Cd2YBiO4Br2 (Pm, #6); DFT (r2SCAN) (remark: doubtful: it includes the strain energy of another functional's geometry); alloy formation enthalpy from the P21/m parent compounds CdBiO2Br and CdYO2Br: 6.404 meV atom⁻¹